According to r2SCAN-L, TiTaRu₂Ga₄ (P4mm, tetragonal) has an atomic volume of 16 Å3/atom.

At the vdW-DF3-opt2 level, ScAl₂B₆ (P6/mmm, hexagonal) shows an atomic volume of 9 Å3/atom.

According to MACE-MPA-0 (machine-learned potential), Pb2Mo2NO5 (P4/mmm) has an atomic volume of 14 Å3/atom.

According to r2SCAN meta-GGA, Hf2GaN (R-3m) (-1% uniaxial strain along [11-20]) has an atomic volume of 15 Å3/atom.